compound & space group & functional & result \\
\hline
ordered Sn0.5Si0.5O2 & P2 & mBJ & harmonic average of the effective mass of holes over crystal directions 9.335 m_0 \\
RuMoN2 & R-3m & r²SCAN+rVV10 & DOS within ~0.2 eV of E_F 0.723 states/eV per atom; avg. Fermi velocity v_F 4.437 10⁵ m/s \\